Simulation summary

formula  symmetry  case  theory  remark  result
pristine W(110)  -  reaction Hf(NEtMe)4 → C12H31HfN4* + H* (by C-H scission; Hf(NEtMe)4 = tetrakis(ethylmethylamido)hafnium) at a full inhibitor layer of butanethiol (bound by BuSH → C4H9* + S* + ½ H2; 2.7 per nm²), less one molecule per cell,, 1.48 nm² supercell  r2SCAN+rVV10  not checked against measurements; a product has no bond to the surface, and might desorb  reaction energy (from the separated reactants to the adsorbed products) -0.91 eV
α-cristobalite SiO₂(101) with 4.9 Q3 silanols (single Si-OH) per nm²  -  reaction O-SiMe3* + ZrCp(NMe2)3 → O-Zr(C5H5)(NMe2)2* + SiMe3(NMe2) (inhibitor's displacement; following O-H* + SiMe3(NMe2) → O-SiMe3* + HNMe2; the grafted Si is bonded to one O of the surface), 1.63 nm² surface cell  rev-vdW-DF2//r2SCAN+rVV10  not checked against measurements; a lower path may exist  activation barrier (from the adsorbed state) 2.27 eV; transition-state energy (relative to the separated reactants) 1.24 eV; reverse barrier (from the adsorbed products) 0.79 eV
amorphous HfO2 with 6.7 OH per nm²  -  (cyclopentadienyl)tris(dimethylamido)hafnium adsorbed on a full inhibitor layer of methanethiol (bound by MeSH + OH* → CH3S* + H2O; 3.3 per nm²), 1.19 nm² cell, gas at 10 Pa  transition-state theory on ωB97M-V//r2SCAN+rVV10  not checked against measurements; one patch of a glass that a learned potential made; with estimated vibrations  log10 of the equilibrium fractional coverage by the intact molecule, ignoring reactions (250 °C) -4.9
4-atom Cu cluster on Ru(0001), with a full layer of H in fcc hollows  -  lowest-lying isomer found, unreacted with the support  r2SCAN+rVV10  this method missed its lab check; rests on an intact structure that is metastable against reacting with the surface  binding energy per atom against isolated adatoms (positive if bound) 0.42 eV; energy to detach one atom as an isolated adatom 0.37 eV; energy per atom relative to the bulk metal 0.90 eV; binding energy per atom against free atoms (positive if bound) 3.23 eV; energy to split into adsorbed clusters of 2 and 2 atoms 0.96 eV
intact Zn–O bond near the amorphous Al₂O₃/amorphous InGaZn₄O₇ interface  -  0.1 Å into the amorphous InGaZn4O7 from interface 2, total charge 0, reaction: Zn-O + H2O → Zn-OH + H-O  r2SCAN+rVV10  one path at one site in one model; the bonds that change differ from those named; an end point may not be fully relaxed; more than one step, with one saddle converged; the path dips below its end; not checked against measurements  reverse barrier 0.82 eV
a shorted capacitor of polar (Pca21) Hf0.5Zr0.5O2 (001) between Rh(110) electrodes  -  8 cation planes thick, ordered alloy, fcc Rh strained to fit the film, abrupt single-domain model, polarization counted from cubic fluorite, polarized from bottom to top, with one O vacancy in the outermost layer at the bottom interface, one per 79 Å², neutral cell  r2SCAN+rVV10  not checked against measurements  distance from the emptied site to the nearest Zr (after relaxation) 2.12 Å; distance from the emptied site to the nearest Rh (after relaxation) 1.75 Å; distance from the emptied site to the nearest O (after relaxation) 2.13 Å; distance from the emptied site to the nearest Hf (after relaxation) 2.11 Å
the gas-phase dissociative electron attachment e⁻ + PtF5 → PtF4⁻ + F  -  -  ωB97M-V//ωB97X-D3(BJ)  not checked against measurements  thermochemical threshold energy at 0 K -4.07 eV
amorphous SiOₓ with x = 1.75 (modelled as Si40O70)  -  reaction Si-O + HF → Si-F + H-O of one molecule with one Si-O bond, at one 1.63 Å bond picked for a low product, with the attacked Si bonded to 4 O, and the leaving O to 2 Si at an angle of 139° to the bond  PBE0-D3(BJ) on r2SCAN+rVV10 geometries  the glass is a bond-switching model  calculated gap of the cell at Γ (before the molecule comes) 6.37 eV; calculated gap of the cell at Γ (with the molecule beside it, before it reacts) 6.41 eV; calculated gap of the cell at Γ (at the transition state) 6.41 eV; calculated gap of the cell at Γ (in the product) 6.44 eV
interstitial oxygen in amorphous indium gallium zinc oxide (In:Ga:Zn = 3:1:2)  -  at a site where it rests at charge 0 as a peroxide ion, with O bonded to Zn at 2.02 Å, and O bonded to Zn at 1.93 Å, Ga at 1.98 Å, In at 2.39 Å  DFT-HSE06  a learned potential made the glass; not checked against measurements, and a related check on crystals missed; one site in one model  transition level above valence band (0/-2) 1.38 eV
substitutional P at the Al site 2.1 Å below the Al/Co-terminated CoAl(110) surface  -  -  r2SCAN+rVV10 on rescaled rev-vdW-DF2 geometries  the same calculation in rev-vdW-DF2 missed its lab check on pure metals; the slab may have a lower magnetic state  substitution energy (P taken from gaseous PH3 minus 3/2 H2, Al returned to solid Al) -0.09 eV; segregation energy (from the like site 4.1 Å deep, negative if this site is favored) -0.62 eV
cubic SrTiO3  Pm-3m  Cr on Sr's site  DFT-r2SCAN  -  Bader charge of the Cr atom (defect charge +4) 2.21 e; Bader charge of the Cr atom (defect charge +3) 2.08 e; Bader charge of the Cr atom (defect charge +1) 1.80 e; Bader charge of the Cr atom (defect charge 0) 1.47 e
the gas-phase reaction ScBr → Sc + Br  -  -  a collision-limit estimate on ωB97M(2)//PBE0-D3(BJ)  not checked against measurements; a ground state's spin is unsure  log10 of an upper bound on the high-pressure rate constant in s⁻¹ (200 °C) -24.6; log10 of an upper bound on the high-pressure rate constant in s⁻¹ (300 °C) -17.7; log10 of an upper bound on the high-pressure rate constant in s⁻¹ (400 °C) -12.8
LuAu₄  I4/m, tetragonal  r2SCAN lattice parameters and atomic positions  LAK + Boltzmann transport with a constant mean free path  the same calculation in r2SCAN missed its lab check  apparent carrier density from the size of the mean Hall coefficient at 295 K 2.76 ×10²² cm⁻³; Hall mobility at 295 K per nm of mean free path 1.41 cm²/(V s)
metathesis reaction GaF₃ + SiH₂Cl₂ → GaClF₂ + SiH₂ClF in the gas phase  -  -  transition-state theory with Eckart tunneling on CCSD(T)//ωB97X-D3(BJ)  not checked against measurements; overstated, as the saddle lies below the reactants; its basis overbinds saddles with such heavy atoms, so the barrier is probably too low  log10 of the rate constant in cm³ molecule⁻¹ s⁻¹ (100 °C, high-pressure limit) -10.7; log10 of the rate constant in cm³ molecule⁻¹ s⁻¹ (200 °C, high-pressure limit) -11.4; log10 of the rate constant in cm³ molecule⁻¹ s⁻¹ (300 °C, high-pressure limit) -11.9; log10 of the rate constant in cm³ molecule⁻¹ s⁻¹ (400 °C, high-pressure limit) -12.2
TaN  P6̄m2, hexagonal  W_{Ta} defect, chemical potentials bounded by the elemental phases or spontaneous vacancy formation, competing compounds not considered  PBEsol on r2SCAN geometries  not checked against measurements  solution energy (Ta-rich, W from bulk W) 1.56 eV; solution energy (N-rich, W from bulk W) -1.11 eV
the aqueous equilibrium [Bi(H2O)8]³⁺ + C6H5N3 ⇌ [Bi(C6H5N3)(H2O)7]³⁺ + H2O  -  ligand, in any protonation state: benzotriazole  ωB97M-V/SMD//B3LYP-D4 with 12 explicit outer waters  this method missed its lab check; the method's mean absolute error on like measurements is 1.8 log units  log10 of the binding constant at 25 °C -1.9; standard Gibbs energy of reaction at 25 °C 10.9 kJ/mol
anatase TiO2 with 1 Ba for Ti and 2 F for O in 8 formula units  -  lowest arrangement found, stress-free, space group P-42m  DD-PBE0 on r2SCAN+rVV10 geometries  not checked against measurements  calculated band gap 3.64 eV
gas-phase dissociative electron attachment e⁻ + HNEt2 → CH3CH2NHCH2 + CH3⁻  -  parent molecule: diethylamine  B2GP-PLYP-D3(BJ)//ωB97X-D3(BJ)  not checked against measurements  thermochemical threshold energy at 0 K 3.40 eV
HfZrO₄  P1̄, triclinic  N_{O} defect, ordered alloy, Wyckoff position 2i with 1 Hf, 2 Zr and 1 O neighbors at an average distance of 2.20 Å  DFT-r2SCAN  -  distance from the N atom to its nearest neighbour, O (charge +5) 1.27 Å; displacement of the N atom from the lattice site (charge +5) 2.18 Å; distance from the N atom to its nearest neighbour, O (charge +4) 1.36 Å; displacement of the N atom from the lattice site (charge +4) 2.14 Å; distance from the N atom to its nearest neighbour, O (charge +2) 1.39 Å; displacement of the N atom from the lattice site (charge +2) 0.94 Å
oxygen-deficient antipolar Pbca Hf₀.₅Zr₀.₅O₂ with cation fractions of 12.5% Al and 6.25% Si compensated by vacancies at 3.12% of the oxygen positions  -  fully relaxed Hf₁₃Zr₁₃Al₄Si₂O₆₂ supercell, one special quasi-random structure  HSE06 on r2SCAN+rVV10 geometries  not checked against measurements  calculated band gap (counting any defect levels) 5.37 eV
chlorine-passivated Si(100)-2×1 surface with one chlorine atom on each dimer atom  -  etch step (*Si)2(*SiCl)SiCl + H2O(g) + H2O(g) → (*Si)2(*SiCl)Si(OH) + HCl(g) + H2O(g) (H2O replacing Cl, with a second H2O as the proton's relay), 1.18 nm² surface cell  r2SCAN+rVV10  -  zero-point correction to the activation barrier (from the adsorbed state) -0.08 eV; zero-point correction to the transition-state energy (relative to the separated reactants) 0.08 eV; zero-point correction to the co-adsorption energy of both molecules before reaction 0.16 eV; zero-point correction to the reaction energy (from the separated reactants to the separated products) -0.06 eV
a shorted capacitor of polar (Pca21) Hf0.5Zr0.5O2 (001) between W(110) electrodes  -  8 cation planes thick, ordered alloy, bcc W strained to fit the film, abrupt single-domain model, polarization counted from cubic fluorite, with 1/2 O removed for each outermost cation at its top interface, at the top electrode  PBEsol on r2SCAN+rVV10 geometries  the same calculation in r2SCAN+rVV10 missed its lab check; includes any change in the interface's bonding  change in the electron barrier on polarization switching (pointing away from the electrode minus toward it) 0.50 eV
amorphous indium gallium zinc oxide with an atomic ratio of In:Ga:Zn = 10:1:1  -  O atom (bonded to 3 In; 3.54 Å from the defect) at interstitial H (charge -1; as a hydroxyl; nearest metals In at 2.6 Å, In at 2.6 Å, In at 2.8 Å, In at 2.9 Å and In at 3.0 Å)  DFT-r2SCAN  not checked against measurements; a learned potential made the glass; it may ionize in a larger cell; metals trap two of the electrons, and in HSE06 such forms are almost never as stable as charge +1; includes a lasting rearrangement of the glass; without the cell's charged background, about 0.2 eV higher per unit of positive charge; with the core hole its sign may differ  initial-state O 1s binding-energy shift (relative to its element's mean in the defect-free film) 0.00 eV; initial-state O 1s binding-energy shift (relative to the same atom without the defect) -0.09 eV
aqueous species Ga(C₆H₆O₇)(H₂O)₄⁺  -  octahedral, singlet, ligand bound by 1 alcohol O and 1 carboxyl O, protonated at carboxyl O ×2; ligand, in any protonation state: citrate  B3LYP-D4/C-PCM with 12 explicit outer waters  -  mean bond length from Ga to the ligand's alcohol O 1.920 Å; mean bond length from Ga to the ligand's carboxyl O 1.984 Å; mean bond length from Ga to water 2.023 Å; number of hydrogen bonds donated to the outer waters 8; number of hydrogen bonds accepted from the outer waters 5
reaction Pt(PF₃)(g) → Pt(g) + PF₃(g)  -  -  r2SCAN-D4//ωB97X-D3(BJ)  not checked against measurements; includes a large, rough spin-orbit shift; a ground state's spin is unsure  bond dissociation energy at 0 K 3.23 eV
H-covered Si(001)-2×1  -  reaction GaCH3(g) + H* → GaH(CH3)* (insertion in a surface bond) at a surface Ge atom next to Si, 2.36 nm² cell  transition-state theory on r2SCAN+rVV10  not checked against measurements  log10 of the rate constant of crossing the barrier in s⁻¹ (from the adsorbed state, 800 °C) 8.7; log10 of the rate constant of crossing the barrier in s⁻¹ (from the adsorbed state, 1000 °C) 9.3
pristine Mo(110)  -  reaction [C4H7O]* + Mo(cht)(CO)3 → [C4H7O]Mo(cht)(CO)2* + CO (Mo(cht)(CO)3 = tricarbonyl(cycloheptatriene)molybdenum) at a full inhibitor layer of butanal (bound by butanal → C4H7O* + ½ H2; 5.9 per nm²), 1.54 nm² surface unit cell, gas-phase pressure of 10 Pa  transition-state theory on r2SCAN+rVV10  not checked against measurements; from a constrained structure, not a true saddle; with estimated vibrations  Arrhenius activation energy of the reaction from the adsorbed state (250 °C) 3.91 eV; log10 of the prefactor of the reaction from the adsorbed state in s⁻¹ (250 °C) 9.7; log10 of the rate constant of the reaction from the adsorbed state in s⁻¹ (250 °C) -28.0; log10 of the reaction probability per collision (250 °C) -41.4
OH-terminated m-ZrO₂(1̄11) (4.5 bridging OH nm⁻²)  -  S atom (in C6H5S; bonded to C, and to Zr of the surface; accepting an H bond from O) of reacted PhSH (split into C6H5S (on Zr) and H (on O)), at a coverage of 0.75/nm²  PBEsol ΔSCF on r2SCAN+rVV10 geometries  not checked against measurements; other products may be lower  core-level S 2p3/2 binding-energy shift (relative to S bonded to H and C in gaseous PhSH) -3.21 eV
gaseous ZnEt(NHMe)⁺  -  doublet, cation of: ethyl(methylamido)zinc  ωB97X-D3(BJ)  -  Hirshfeld charge on the Zn atom 0.64 e; Hirshfeld charge on the ethyl ligand -0.05 e; Hirshfeld charge on the methylamido ligand 0.41 e; Hirshfeld spin population on the Zn atom 0.04; Hirshfeld spin population on the ethyl ligand -0.01; Hirshfeld spin population on the methylamido ligand 0.96
4H-SiC  P6₃mc, hexagonal  Ta_{C} defect, substitutional site 2a, coordination number 4 with Si ligands, mean bond length at the site 1.89 Å  r2SCAN with HSE06 band edges + a polaron self-interaction correction  spin-orbit coupling matters here, and is left out; less sure for a partly filled d or f shell; the host's gap may be too narrow  transition level above valence band (+1/0) 2.36 eV; transition level below conduction band (+1/0) 0.78 eV
Cl on Se's site beside Cl on Se's site in the same plane in free-standing monolayer 2H-WSe2  -  -  DFT-HSE06  not checked against measurements  formation energy when neutral (from Cl2 gas and solid Se) 2.64 eV
defect complex of Mg_Ga and H near the interface of amorphous Al₂O₃ on amorphous InGaZnO₄  -  within non-crystalline InGaZnO₄, 2.3 Å from interface no. 1  DFT-HSE06  one site in one model; this method missed its lab check  isotropic O-17 hyperfine coupling of the atom with the most spin (charge state +1) -53.5 MHz